[r2SCAN+rVV10] PdGeSe₃ (space group C2/m), substitutional I impurity at the Se site (I_Se) (site 1 of 3), 1 in 18: substitution energy E_sub = 0.9 eV
[BEEF-vdW] NiPdGe (space group P4/nmm), substitutional Bi impurity at the Ni site (Bi_Ni), 1 in 8 (remark: doubtful: it includes the strain energy of another functional's geometry): substitution energy E_sub = 4.2 eV
[hybrid DFT (HSE06)] ordered In₀.₅Ga₀.₅P₀.₈₇₅As₀.₁₂₅ (space group Cm), substitutional Cd impurity at the In site (Cd_In) (site 1 of 4), 1 in 12: substitution energy E_sub = 1.4 eV
[DFT (r2SCAN)] chalcopyrite AlAgTe₂, substitutional W impurity at the Ag site (W_Ag), 1 in 8 (remark: doubtful: a missing or small moment may come from starting with too little spin, or none): substitution energy E_sub = 5.1 eV
[SevenNet-0 (machine-learned potential)] rhombohedral double perovskite TaBiBa₂O₆, substitutional Ru impurity at the Ta site (Ru_Ta), 1 in 4: substitution energy E_sub = 7.3 eV
[DFT (r2SCAN)] CsCl-type RuSi (space group Pm3̄m), substitutional Re impurity at the Si site (Re_Si), 1 in 16: substitution energy E_sub = 3.5 eV
[DFT (PBEsol)] Zn₂Ag₂Ca₃P₄ (space group P3̄m1), substitutional Y impurity at the Ca site (Y_Ca) (next to 3 Ag, 6 P and 3 Zn), 1 in 9: substitution energy E_sub = 0.0 eV
[MACE-MPA-0 (machine-learned potential)] AgIr₃La₂Sb₄ (space group P4̄m2), substitutional In impurity at the Ir site (In_Ir) (4-fold site), 1 in 12: substitution energy E_sub = 0.1 eV
[DFT (PBEsol)] Cu₃FeO₆ (space group Cmmm), substitutional N impurity at the O site (N_O) (4-fold site), 1 in 18 (remark: not the ground state; doubtful): substitution energy E_sub = 2.9 eV
[DFT-LDA] Ni₂SbTe₃ (space group P3̄m1), substitutional Mn impurity at the Ni site (Mn_Ni) (next to 6 Te), 1 in 12 (remark: doubtful: it includes the strain energy of another functional's geometry): substitution energy E_sub = 0.5 eV
[DFT (r2SCAN)] PtTiS₂Se₂ (space group Pm), substitutional Te impurity at the Se site (Te_Se) (next to 1 Pt and 2 Ti), 1 in 8 (remark: doubtful: it includes the strain energy of another functional's geometry): substitution energy E_sub = 0.4 eV
[DFT (r2SCAN)] ordered ZnSe₀.₅Te₀.₅ (space group P3m1), substitutional In impurity at the Zn site (In_Zn) (next to 1 Se and 3 Te), 1 in 18 (remark: doubtful): substitution energy E_sub = 1.5 eV
[DFT (PBEsol)] ZrPdSi (space group Pnma), Y substituting for Zr, 1 in 8: substitution energy E_sub = 0.4 eV
[SevenNet-0 (machine-learned potential)] CaC6 (space group R-3m), La substituting for Ca, 1 in 8: substitution energy E_sub = 0.2 eV
[SevenNet-l3i5 (machine-learned potential)] Ag₃Pd₂Mg₃ (space group P6̄2m), substitutional Al impurity at the Mg site (Al_Mg), 1 in 9: substitution energy E_sub = -0.3 eV
[DFT (r2SCAN)] Mo₂NbSe₄Te₂, substitutional Bi impurity at the Mo site (Bi_Mo) (next to 6 Se) in a sheet, 1 in 6: substitution energy E_sub = 3.2 eV